CH3CH2CH3 adsorbed on Ni/Si-terminated NiSi(010) (axes b < a < c) was studied in detailed balance with unit sticking on rev-vdW-DF2 (remark: this method missed its lab check on binding energies), where its log10 of the desorption rate constant in s⁻¹ (200 °C) equals 12.1, its log10 of the desorption rate constant in s⁻¹ (300 °C) equals 12.5 and its log10 of the desorption rate constant in s⁻¹ (400 °C) equals 12.8.
Within detailed balance with unit sticking on rev-vdW-DF2, SiO on Al/Co-terminated CoAl(110) (remark: this method missed its lab check on binding energies) is found to have a log10 of the desorption rate constant in s⁻¹ (200 °C) of -12.5, a log10 of the desorption rate constant in s⁻¹ (300 °C) of -7.5 and a log10 of the desorption rate constant in s⁻¹ (400 °C) of -4.0.
AlH2F adsorbed on Al/Rh-terminated RhAl(110) was studied in detailed balance with unit sticking on optB88-vdW//rev-vdW-DF2 (remark: the same calculation in rev-vdW-DF2 missed its lab check on binding energies), where its log10 of the desorption rate constant in s⁻¹ (200 °C) equals -14.1, its log10 of the desorption rate constant in s⁻¹ (300 °C) equals -8.9 and its log10 of the desorption rate constant in s⁻¹ (400 °C) equals -5.3.
Within detailed balance with unit sticking on rev-vdW-DF2, AlHI2 adsorbed on Al/Ni-terminated NiAl(110) (remark: this method missed its lab check on binding energies) is found to have a log10 of the desorption rate constant in s⁻¹ (200 °C) of -5.1, a log10 of the desorption rate constant in s⁻¹ (300 °C) of -1.3 and a log10 of the desorption rate constant in s⁻¹ (400 °C) of 1.4.
Within detailed balance with unit sticking on r2SCAN+rVV10//rev-vdW-DF2, Al(C2H5)2(hfac) adsorbed on Al-terminated θ-CuAl2(001) (hfac: hexafluoroacetylacetonate) (remark: the same calculation in rev-vdW-DF2 missed its lab check on binding energies) is found to have a log10 of the desorption rate constant in s⁻¹ (200 °C) of -7.9, a log10 of the desorption rate constant in s⁻¹ (300 °C) of -3.0 and a log10 of the desorption rate constant in s⁻¹ (400 °C) of 0.4.
Within detailed balance with unit sticking on RPBE//rev-vdW-DF2, CH3NNH adsorbed on Pt(111) (remark: the same calculation in rev-vdW-DF2 missed its lab check on binding energies) is found to have a log10 of the desorption rate constant in s⁻¹ (200 °C) of 11.6, a log10 of the desorption rate constant in s⁻¹ (300 °C) of 12.6 and a log10 of the desorption rate constant in s⁻¹ (400 °C) of 13.2.
Within detailed balance with unit sticking on optB88-vdW//rev-vdW-DF2, SiF3CH3 adsorbed on Si-terminated C54-TiSi2(111) (remark: the same calculation in rev-vdW-DF2 missed its lab check on binding energies) is found to have a log10 of the desorption rate constant in s⁻¹ (200 °C) of 12.2, a log10 of the desorption rate constant in s⁻¹ (300 °C) of 12.7 and a log10 of the desorption rate constant in s⁻¹ (400 °C) of 13.0.
MoOCl(ads) on Mo₃Si(110) with Si termination was studied in detailed balance with unit sticking on r2SCAN+rVV10//rev-vdW-DF2 (remark: the same calculation in rev-vdW-DF2 missed its lab check on binding energies), where its log10 of the desorption rate constant in s⁻¹ (200 °C) equals -35.0, its log10 of the desorption rate constant in s⁻¹ (300 °C) equals -25.8 and its log10 of the desorption rate constant in s⁻¹ (400 °C) equals -19.3.
Within detailed balance with unit sticking on optB88-vdW//rev-vdW-DF2, SiH₂F₂ on the Mo/Si-terminated (110) surface of tetragonal MoSi₂ (remark: the same calculation in rev-vdW-DF2 missed its lab check on binding energies) is found to have a log10 of the desorption rate constant in s⁻¹ (200 °C) of 4.4, a log10 of the desorption rate constant in s⁻¹ (300 °C) of 6.5 and a log10 of the desorption rate constant in s⁻¹ (400 °C) of 7.9.
Within detailed balance with unit sticking on rev-vdW-DF2, Ir(EtCp)(cod) adsorbed on Ir(111) (cod: 1,5-cyclooctadiene) (remark: this method missed its lab check on binding energies) is found to have a log10 of the desorption rate constant in s⁻¹ (200 °C) of 4.5, a log10 of the desorption rate constant in s⁻¹ (300 °C) of 6.8 and a log10 of the desorption rate constant in s⁻¹ (400 °C) of 8.4.
Within detailed balance with unit sticking on r2SCAN+rVV10//rev-vdW-DF2, IrCl(CO)₃ adsorbed at the (011) face of IrSi with Si termination (axis convention b < a < c) (remark: the same calculation in rev-vdW-DF2 missed its lab check on binding energies; some starts fell apart, so it may be short-lived) is found to have a log10 of the desorption rate constant in s⁻¹ (200 °C) of -17.9, a log10 of the desorption rate constant in s⁻¹ (300 °C) of -11.7 and a log10 of the desorption rate constant in s⁻¹ (400 °C) of -7.3.
Within detailed balance with unit sticking on r2SCAN+rVV10//rev-vdW-DF2, CH₃C(CH₃)O/W(110) (remark: the same calculation in rev-vdW-DF2 missed its lab check on binding energies) is found to have a log10 of the desorption rate constant in s⁻¹ (200 °C) of -5.3, a log10 of the desorption rate constant in s⁻¹ (300 °C) of -1.2 and a log10 of the desorption rate constant in s⁻¹ (400 °C) of 1.6.
(CH₃)₃CNH₂ adsorbed on the Mo/N-terminated (001) surface of β-Mo₂N was studied in detailed balance with unit sticking on r2SCAN+rVV10//rev-vdW-DF2 (remark: the same calculation in rev-vdW-DF2 missed its lab check on binding energies), where its log10 of the desorption rate constant in s⁻¹ (200 °C) equals -0.5, its log10 of the desorption rate constant in s⁻¹ (300 °C) equals 2.5 and its log10 of the desorption rate constant in s⁻¹ (400 °C) equals 4.7.
Within detailed balance with unit sticking on r2SCAN+rVV10//rev-vdW-DF2, cyclo[CH(SiI3)CHCHCHCH] adsorbed on Si-terminated TaSi2(10-12) (remark: the same calculation in rev-vdW-DF2 missed its lab check on binding energies) is found to have a log10 of the desorption rate constant in s⁻¹ (200 °C) of 3.0, a log10 of the desorption rate constant in s⁻¹ (300 °C) of 5.9 and a log10 of the desorption rate constant in s⁻¹ (400 °C) of 8.0.
PhEt adsorbed on Mo(111) (PhEt: ethylbenzene) was studied in detailed balance with unit sticking on optB88-vdW//rev-vdW-DF2 (remark: the same calculation in rev-vdW-DF2 missed its lab check on binding energies), where its log10 of the desorption rate constant in s⁻¹ (200 °C) equals -2.3, its log10 of the desorption rate constant in s⁻¹ (300 °C) equals 1.3 and its log10 of the desorption rate constant in s⁻¹ (400 °C) equals 3.8.
NiCp2 adsorbed on Ni(111) was studied in detailed balance with unit sticking on rev-vdW-DF2 (remark: this method missed its lab check on binding energies), where its log10 of the desorption rate constant in s⁻¹ (200 °C) equals -1.2, its log10 of the desorption rate constant in s⁻¹ (300 °C) equals 2.0 and its log10 of the desorption rate constant in s⁻¹ (400 °C) equals 4.2.
AlH(CH3)F adsorbed on Al-terminated Al3Ta(110) was studied in detailed balance with unit sticking on rev-vdW-DF2 (remark: this method missed its lab check on binding energies), where its log10 of the desorption rate constant in s⁻¹ (200 °C) equals -2.7, its log10 of the desorption rate constant in s⁻¹ (300 °C) equals 0.8 and its log10 of the desorption rate constant in s⁻¹ (400 °C) equals 3.3.
CO(ads) on NbSi₂(101̄2) with Si termination was studied in detailed balance with unit sticking on RPBE//rev-vdW-DF2 (remark: the same calculation in rev-vdW-DF2 missed its lab check on binding energies), where its log10 of the desorption rate constant in s⁻¹ (200 °C) equals 5.4, its log10 of the desorption rate constant in s⁻¹ (300 °C) equals 7.2 and its log10 of the desorption rate constant in s⁻¹ (400 °C) equals 8.4.
HCN/Ru(101̄5) was studied in detailed balance with unit sticking on RPBE//rev-vdW-DF2 (remark: the same calculation in rev-vdW-DF2 missed its lab check on binding energies), where its log10 of the desorption rate constant in s⁻¹ (200 °C) equals -1.3, its log10 of the desorption rate constant in s⁻¹ (300 °C) equals 1.9 and its log10 of the desorption rate constant in s⁻¹ (400 °C) equals 4.2.
Within detailed balance with unit sticking on rev-vdW-DF2, a CH₃Cl adsorbate on γ-phase TiAl(110) with Al termination (remark: this method missed its lab check on binding energies) is found to have a log10 of the desorption rate constant in s⁻¹ (200 °C) of 11.4, a log10 of the desorption rate constant in s⁻¹ (300 °C) of 11.9 and a log10 of the desorption rate constant in s⁻¹ (400 °C) of 12.1.
HfBr4 adsorbed on Si-terminated HfSi(210) (axes b < c < a) was studied in detailed balance with unit sticking on optB88-vdW//rev-vdW-DF2 (remark: the same calculation in rev-vdW-DF2 missed its lab check on binding energies), where its log10 of the desorption rate constant in s⁻¹ (200 °C) equals -11.3, its log10 of the desorption rate constant in s⁻¹ (300 °C) equals -6.3 and its log10 of the desorption rate constant in s⁻¹ (400 °C) equals -2.8.
Rh(CH₂CHCH₂)₃ adsorbed on Si-terminated MnP-type RhSi(011) (axes b < a < c) was studied in detailed balance with unit sticking on optB88-vdW//rev-vdW-DF2 (remark: the same calculation in rev-vdW-DF2 missed its lab check on binding energies), where its log10 of the desorption rate constant in s⁻¹ (200 °C) equals 3.2, its log10 of the desorption rate constant in s⁻¹ (300 °C) equals 5.8 and its log10 of the desorption rate constant in s⁻¹ (400 °C) equals 7.6.
SiCl2F2 adsorbed on Si-terminated Mo5Si3(110) was studied in detailed balance with unit sticking on r2SCAN+rVV10//rev-vdW-DF2 (remark: the same calculation in rev-vdW-DF2 missed its lab check on binding energies), where its log10 of the desorption rate constant in s⁻¹ (200 °C) equals 12.7, its log10 of the desorption rate constant in s⁻¹ (300 °C) equals 13.2 and its log10 of the desorption rate constant in s⁻¹ (400 °C) equals 13.5.
Ru(EtCp)2 adsorbed on Al-terminated RuAl(100) was studied in detailed balance with unit sticking on optB88-vdW//rev-vdW-DF2 (remark: the same calculation in rev-vdW-DF2 missed its lab check on binding energies), where its log10 of the desorption rate constant in s⁻¹ (200 °C) equals 8.7, its log10 of the desorption rate constant in s⁻¹ (300 °C) equals 10.2 and its log10 of the desorption rate constant in s⁻¹ (400 °C) equals 11.2.
HCl/Co(0001) was studied in detailed balance with unit sticking on rev-vdW-DF2 (remark: this method missed its lab check on binding energies), where its log10 of the desorption rate constant in s⁻¹ (200 °C) equals 11.6, its log10 of the desorption rate constant in s⁻¹ (300 °C) equals 11.9 and its log10 of the desorption rate constant in s⁻¹ (400 °C) equals 12.1.
CH₃NH₂/Rh(111) was studied in detailed balance with unit sticking on RPBE//rev-vdW-DF2 (remark: the same calculation in rev-vdW-DF2 missed its lab check on binding energies), where its log10 of the desorption rate constant in s⁻¹ (200 °C) equals 11.2, its log10 of the desorption rate constant in s⁻¹ (300 °C) equals 12.1 and its log10 of the desorption rate constant in s⁻¹ (400 °C) equals 12.7.
NH3 adsorbed on Al-terminated Al3Ti(110) was studied in detailed balance with unit sticking on r2SCAN+rVV10//rev-vdW-DF2 (remark: the same calculation in rev-vdW-DF2 missed its lab check on binding energies), where its log10 of the desorption rate constant in s⁻¹ (200 °C) equals 5.9, its log10 of the desorption rate constant in s⁻¹ (300 °C) equals 7.4 and its log10 of the desorption rate constant in s⁻¹ (400 °C) equals 8.5.
Within detailed balance with unit sticking on rev-vdW-DF2, CH₃C(CH₂)NH₂(ads) on CoSi₂(111) with Si termination (remark: this method missed its lab check on binding energies) is found to have a log10 of the desorption rate constant in s⁻¹ (200 °C) of 5.5, a log10 of the desorption rate constant in s⁻¹ (300 °C) of 7.5 and a log10 of the desorption rate constant in s⁻¹ (400 °C) of 8.8.
Within detailed balance with unit sticking on rev-vdW-DF2, CH₃CCH on N/Ti-terminated TiN(100) (remark: this method missed its lab check on binding energies) is found to have a log10 of the desorption rate constant in s⁻¹ (200 °C) of 11.2, a log10 of the desorption rate constant in s⁻¹ (300 °C) of 12.2 and a log10 of the desorption rate constant in s⁻¹ (400 °C) of 12.9.
HCl adsorbed on Co/Si-terminated CoSi(100) was studied in detailed balance with unit sticking on optB88-vdW//rev-vdW-DF2 (remark: the same calculation in rev-vdW-DF2 missed its lab check on binding energies), where its log10 of the desorption rate constant in s⁻¹ (200 °C) equals 10.0, its log10 of the desorption rate constant in s⁻¹ (300 °C) equals 10.7 and its log10 of the desorption rate constant in s⁻¹ (400 °C) equals 11.2.
CH₃NCH₂ on Ru/Si-terminated RuSi(110) (CsCl prototype) was studied in detailed balance with unit sticking on r2SCAN+rVV10//rev-vdW-DF2 (remark: the same calculation in rev-vdW-DF2 missed its lab check on binding energies), where its log10 of the desorption rate constant in s⁻¹ (200 °C) equals 4.4, its log10 of the desorption rate constant in s⁻¹ (300 °C) equals 6.8 and its log10 of the desorption rate constant in s⁻¹ (400 °C) equals 8.4.
Within detailed balance with unit sticking on rev-vdW-DF2, SiI4 adsorbed on Si-terminated PtSi(011) (axes b < a < c) (remark: this method missed its lab check on binding energies; a pose with a barely broken bond is lower; some starts fell apart, so it may be short-lived) is found to have a log10 of the desorption rate constant in s⁻¹ (200 °C) of 10.0, a log10 of the desorption rate constant in s⁻¹ (300 °C) of 11.1 and a log10 of the desorption rate constant in s⁻¹ (400 °C) of 11.9.